{"compound": "Au3PtKC6N6", "space_group": "P312, trigonal", "method": "r2SCAN", "remark": "doubtful: a missing or small moment may come from starting with too little spin, or none", "formation enthalpy [eV/atom]": 0.3}
{"compound": "Cd2ZnTi", "space_group": "P4/mmm, tetragonal", "method": "SevenNet-l3i5 (machine-learned potential)", "formation enthalpy [eV/atom]": 0.0}
{"compound": "Sn2NiAuCu", "space_group": "P3m1, trigonal", "method": "MACE-MPA-0 (machine-learned potential)", "formation enthalpy [eV/atom]": -0.1}
{"compound": "GaZnY", "space_group": "P63/mmc, hexagonal", "method": "PET-OMAD-S (machine-learned potential)", "formation enthalpy [eV/atom]": -0.6}
{"compound": "TiPtSe4", "space_group": "P-3m1", "method": "rev-vdW-DF2", "formation enthalpy [eV/atom]": -0.7}
{"compound": "MgTl2P2", "space_group": "P63/mmc", "method": "MS1", "formation enthalpy [eV/atom]": 0.0}
{"compound": "CoTa7", "space_group": "Pm-3, cubic", "method": "HSE06", "formation enthalpy [eV/atom]": 0.1}
{"compound": "Ti6IrBi", "space_group": "Pm-3", "method": "PET-OMat-S (machine-learned potential)", "formation enthalpy [eV/atom]": -0.3}
{"compound": "GaNiSc", "space_group": "P-62m, hexagonal", "method": "SevenNet-l3i5 (machine-learned potential)", "formation enthalpy [eV/atom]": -0.7}
{"compound": "Zn3Pb2MgTe6", "space_group": "P3m1, trigonal", "method": "r2SCAN", "formation enthalpy [eV/atom]": -0.5}
{"compound": "Zr3S2Se2Te2", "space_group": "P3m1, trigonal", "system": "26% unlike-species pairs, P3m1 ordering", "method": "PET-OMat-S (machine-learned potential)", "remark": "doubtful: it includes the strain energy of another functional's geometry", "formation enthalpy [eV/atom]": -1.1}
{"compound": "In2PdY6", "space_group": "P-62m, hexagonal", "method": "WC", "remark": "doubtful: it includes the strain energy of another functional's geometry", "formation enthalpy [eV/atom]": -0.5}
{"compound": "Lu4SbSe3", "space_group": "I4/mmm, tetragonal", "method": "mBEEF", "remark": "doubtful: it includes the strain energy of another functional's geometry", "formation enthalpy [eV/atom]": -1.4}
{"compound": "Si2H6Cl5SeTa", "space_group": "Cmc21, orthorhombic", "method": "rVV10", "formation enthalpy [eV/atom]": -0.7}
{"compound": "TlNiSe", "space_group": "C2/m, monoclinic", "method": "OFR2", "remark": "doubtful: it includes the strain energy of another functional's geometry", "formation enthalpy [eV/atom]": -0.2}
{"compound": "titanium digermanide", "space_group": "I4/mmm, tetragonal", "method": "r2SCAN+SOC", "formation enthalpy [eV/atom]": -0.2}